Measurements on MgF2 (P42/mnm) find a formation enthalpy of -1124 kJ/mol (298 K, fluorine bomb calorimetry). When MgF2 [Pa-3, cubic] is calculated with r2SCAN+rVV10, the E_f is -3.82 eV/atom.
When the (010) surface plane of CuTa3O8 [C2/m, monoclinic] is calculated with HSE06, as a correction to r2SCAN+rVV10 (remark: a learned potential puts a cut that couldn't be used 0.22 J/m² lower), the E_vac − E_VBM (HSE06) is 7.58 eV and the depth of the HSE06 conduction band edge below the vacuum level at the most stable surface is 5.03 eV.
When Y2MoO5 [Pnma, orthorhombic] is calculated with r²SCAN, the calculated density is 6.49 g/cm³, the energy relative to competing phases is 111 meV atom⁻¹ and the cohesive energy Ec is 6.67 eV/atom.
We ran r²SCAN on Ba3Zn4 [Cmcm, orthorhombic] and found that its total magnetic moment per atom is 0.00 μB per atom.
We ran r²SCAN on interstitial B in ScTi2Al5 [I4/mmm] and found that its binding energy of a single interstitial B atom is -0.28 eV, its relaxation volume of one B interstitial is 9.6 Å3 and its change in total magnetic moment of the cell on adding one B atom is 1.79 Bohr magnetons.
When AgAl5 [P-3m1, trigonal] is calculated with r²SCAN, the calculated density is 4.16 g/cm³, the energy relative to competing phases is 15 meV atom⁻¹, the cohesive energy Ec is 3.47 eV/atom and the DOS at EF is 0.36 per eV per atom.
When CuNb2Te4 [Pm, monoclinic] is calculated with r2SCAN+rVV10, the modulus of elasticity in shear is 34 GPa and the Young's modulus is 86 GPa.
When TiTaSnC [P63mc, hexagonal] is calculated with r²SCAN, the average volume per atom is 15.1 Å^3/atom.
When CsAg2BiS3 [P21/c] is calculated with r2SCAN+rVV10, the lowest E_f (antisite pair) is 1.27 eV.
When PrPdIn [P-62m, hexagonal] is calculated with r²SCAN, the calculated density is 8.50 g/cm³, the energy relative to competing phases is -48 meV atom⁻¹ and the DOS at EF is 0.90 per eV per atom.
We ran r²SCAN on the (112) surface plane of Zr2Co2Zn [Immm, orthorhombic] and found that its surface energy γ is 1.86 J/m².
When Zn2TiO4 [Imma, orthorhombic] is calculated with r2SCANh, the total magnetic moment per atom is 0.00 μB per atom.
We ran r²SCAN on alpha-BaZn2P2 and found that its calculated density is 5.17 g/cm³, its energy relative to competing phases is -119 meV atom⁻¹ and its cohesive energy Ec is 3.19 eV/atom.
We ran r²SCAN on Cd4BeSe5 [I-4] and found that its calculated density is 5.46 g/cm³, its energy relative to competing phases is 19 meV atom⁻¹ and its cohesive energy Ec is 2.85 eV/atom.
When Ca3Co(CN)3 [P63/m, hexagonal] is calculated with HSE06, the calculated E_gap is 1.67 eV.
When AgCdInS3 [Cc, monoclinic] is calculated with HSE06+D3, the average volume per atom is 24.1 Å^3/atom.